TaSSe (space group P63mc), sheet, 4 layers thick by optB86b-vdW (remark: doubtful) => work function 5.67 eV
Zr2SSe2Te (space group Pm), sheet, layer number N = 1 by vdW-DF-C09 => work function 4.99 eV
Pd2GeSi (space group Pmc21), (010) surface, 18.5 Å film by DFT (PBE) => work function 4.14 eV
TaWS4 (space group Cm), sheet, 2 layers by PBE+D3(BJ) => work function 5.66 eV
FeAl (iron monoaluminide), (110) film, ~8 Å thick, outermost Al replaced by Co by RPBE => work function 4.44 eV
rock-salt TiN (space group Fm-3m), (001) surface, 4.2 Å film by DFT (LDA) => work function 2.97 eV [measured: TiN (Fm-3m): work function 4.7 eV]
HfMoCN(11-20) slab (space group P3m1), 4.5 Å thick layer by DFT (PBEsol) => work function 3.86 eV
ZrSeTe (space group P3m1), sheet, layer number N = 1 by DFT (LDA) => work function 5.14 eV
Ru2Si(100) slab (space group Pnma), 7.9 Å thick layer by DFT (PBEsol) => work function 4.54 eV
NbHfSe2Te2 (space group P2/m), sheet, 2 layers thick by rev-vdW-DF2 => work function 4.94 eV
NbAs (niobium arsenide) (space group I41md), (100)-oriented surface, 5.2 Å thick layer by rev-vdW-DF2 => work function 4.60 eV
YB12 (space group Fm-3m), (001) surface, 7.5 Å film by DFT (r2SCAN) => work function 5.27 eV [measured: YB12 (Fm-3m): work function 4.6 eV]
MnVP2(100) slab (space group Pmn21), 9.2 Å thick layer by DFT (PBE) (remark: doubtful) => work function 4.33 eV
MoPI (space group P63mc), sheet, 3 layers by DFT (LDA) (remark: doubtful) => work function 3.68 eV
hexagonal close-packed nickel(10-10) slab, 8.5 Å thick layer by DFT (PBEsol) => work function 5.12 eV [measured: Ni (Fm-3m): work function 5.35 eV]
WVO4(100) slab (space group Cmmm), 13.3 Å thick layer by RPBE => work function 4.49 eV